Calculations on Pd4Cu3Al2 (space group P-3m1, No. 164) with EAM (force field) yield a lowest zone-centre optic mode frequency (negative when imaginary) of 44.17 cm-1.

Calculations on the (1 1 0) facet of SrLa5In4 (space group P4/mmm, No. 123) (8.3 Å film) with r2SCAN+D3(BJ)-ATM+SOC yield a work function φ of 3.03 eV.

Calculations on a 2D slab of Mo2ReSe6 (space group Cm, No. 8) (1 layer) with r2SCAN+D3(BJ) yield a cleavage energy Ecl of 0.47 J m⁻².

Calculations on Te4As3PS2 (space group Cm, No. 8) with DFT (LDA) yield an average volume per atom of 23.6 Å3/atom.

With DFT-HSE06, we obtain for As replacing S (As_S) (site 2 of 3) in Ag2GeSbS4 (space group Pmn21, No. 31) (1 in 16) (remark: doubtful: the cells may differ in a second way, such as a distortion that only some of them made, so their differences needn't come from the stated change) a D(E) averaged from about 0.4 eV below to about 0.4 eV above EF of 0.123 states/eV per atom.

Calculations on a thin film exposing the (001) face of silver chloride (AgCl) (about 8 Å thick) with DFT-PBEsol yield an electron affinity χ of 4.43 eV.

With TASK, we obtain for a neutral Al vacancy (site 1 of 2) in LaFeAl2O6 (space group R3) (40-atom cell) (remark: not the ground state) a theoretical width of the largest electronic gap close to EF of 1.094 eV and a theoretical energy gap between occupied and unoccupied states of 0.000 eV.

Calculations on P replacing S (P_S) in Pd3S (space group Cmcm, No. 63) (12.5% P) with DFT-HSE06 yield a D(E) averaged from about 0.4 eV below to about 0.4 eV above EF of 0.308 states/eV per atom.

Calculations on the (1 0 0) facet of GdCuO3 (space group Pnma, No. 62) (6.2 Å film) with HISS yield an electron affinity χ of 5.18 eV.

With DFT-r2SCAN, we obtain for Cd replacing Hg (Cd_Hg) in AgHg2InTe4 (space group I-42m, No. 121) (1 in 8) a cell parameter a of 6.581 Å, a lattice parameter c of 12.87 Å, an average of the 4 shortest interatomic distances from the doping site of 2.842 Å and a relative change in volume per atom of -0.081 %.

Calculations on the (1 0 0) facet of BaIrGe (space group P4/nmm, No. 129) (4.2 Å film) with HISS+SOC (remark: doubtful: it includes the strain energy of another functional's geometry) yield a specific surface energy of 0.90 J m⁻².

Calculations on Ti5Al3 (space group Fmmm, No. 69) with MACE-MPA-0 (machine-learned potential) yield an average volume per atom of 16.6 Å3/atom.

Calculations on the (11-20) facet of Sr2PtNiO6 (space group R-3, No. 148) (8.3 Å film) with DFT-HSE06 (remark: doubtful) yield a theoretical band-gap energy of 0.46 eV.

With r2SCAN+SOC, we obtain for a neutral missing N atom (v_N) (site 1 of 5) in Hf4Ti2CN5 (space group P3m1, No. 156) (48-atom cell, from the pure elements) (remark: doubtful: it includes the strain energy of another functional's geometry) an E_form of 3.16 eV.

With SG4, we obtain for a neutral As-on-Cu antisite defect (As_Cu) in BaCuAs (space group P63/mmc, No. 194) (24-atom cell) a D(E) averaged from about 0.4 eV below to about 0.4 eV above EF of 0.225 states/eV per atom.

With BLYP, we obtain for Ni replacing Pt (Ni_Pt) (4-fold site) in Y2Pt3ZnGa4 (space group C222, No. 21) (1 in 9) (remark: doubtful: it includes the strain energy of another functional's geometry) a substitution energy E_sub of 1.02 eV.

With vdW-DF2, we obtain for trigonal lithium hexafluorozirconate a theoretical band-gap energy of 6.90 eV.

Calculations on a neutral missing Mn atom (v_Mn) in Mn2Au9Ag (space group P4/mmm, No. 123) (24-atom cell) with SOGGA (remark: not the ground state) yield a D(E) averaged from about 0.4 eV below to about 0.4 eV above EF of 0.425 states/eV per atom, a near-EF spin polarization of -26.65 %, a net spin magnetization integrated over the cell of 13.92 Bohr magnetons and a maximum local spin moment of 4.158 Bohr magnetons.

Calculations on CoPd5As (space group P4/mmm, No. 123) with optPBE-vdW yield a D(E) averaged from about 0.4 eV below to about 0.4 eV above EF of 0.744 states/eV per atom and a maximum local spin moment of 2.136 Bohr magnetons.

With HSE06+D3, we obtain for a sheet of LuInI6 (space group C2) (1 layer) a VBM depth below vacuum of 7.12 eV.

Calculations on Si replacing In (Si_In) (site 1 of 2) in CdIn2SnO6 (space group R3, No. 146) (1 in 6) with DFT-HSE06 yield a theoretical width of the largest electronic gap close to EF of 2.081 eV and a theoretical energy gap between occupied and unoccupied states of 0.000 eV.

With DFT-r2SCAN, we obtain for the (1 0 0) facet of Au3Cu7 (space group C2/m, No. 12) (19.9 Å film) a work function φ of 4.60 eV.

With DFT-PBEsol, we obtain for ZrTiMoIr (space group F-43m) a D(E) averaged from about 0.4 eV below to about 0.4 eV above EF of 0.748 states/eV per atom.

Calculations on HgMgZn2Te4 (space group Pm, No. 6) with PET-OMat-S (machine-learned potential) yield an incompressibility of 37 GPa.

With SevenNet-l3i5 (machine-learned potential), we obtain for a neutral missing O atom (v_O) (next to 1 Ca and 3 In) in CaInO2Cl (space group C2/m, No. 12) (30-atom cell, from the pure elements) an E_form of 3.98 eV.

Calculations on In3GaAlSb5 (space group Imm2, No. 44) with r2SCAN+SOC (remark: doubtful: it includes the strain energy of another functional's geometry) yield a formation energy per atom of -0.23 eV per atom.

Calculations on the (11-20) facet of CaAuAs (space group P-6m2, No. 187) (19.5 Å film) with DFT-r2SCAN yield a D(E) averaged from about 0.2 eV below to about 0.2 eV above EF of 0.220 states/eV per atom.

Calculations on Ge4P7N (space group R3, No. 146) with DFT-PBEsol (remark: doubtful: the cell and its end members may not have kept one structure) yield a ΔE_mix vs. Pa-3 GeN2 and Pa-3 GeP2 of 72.80 meV/atom.

Calculations on YScN2 (space group I41/amd, No. 141) with r2SCAN+D3(BJ)-ATM yield a hole effective mass mh* harmonically averaged over directions of 0.376 m_0.

With GAM, we obtain for the (010) surface of Ag2CdGeSe3Te (space group Cm) (16.8 Å film) an electron affinity χ of 4.69 eV.

With MS2, we obtain for SrCaIr2Si2 (space group P4mm, No. 99) a D(E) averaged from about 0.4 eV below to about 0.4 eV above EF of 0.463 states/eV per atom.

Calculations on a neutral Te vacancy (3-fold site) in a sheet of Sb2Te5 (35-atom cell) with DFT-PBEsol yield an electron affinity χ of 4.33 eV.